Compound & System & Functional & Remark & Cleavage energy within the Al, with the interfacial Al layer remaining attached [J m-2] \\
\hline
coherent interface of Al(111) with Ti-terminated TiN(111) & 1:1 coincidence cell, rotation angle 0°, TiN strained by -5.6% and -5.6% & PBEsol & not checked against measurements; an idealized interface; the partner is strained, as a thick film wouldn't be & 2.06 \\
coincidence interface of Al(111) with Al-terminated α-Al2O3(0001) & 3:1 coincidence cell, rotation angle 30°, Al$_{2}$O$_{3}$ strained by 2.8% and 2.8% & RPBE & not checked against measurements; an idealized interface & 1.45 \\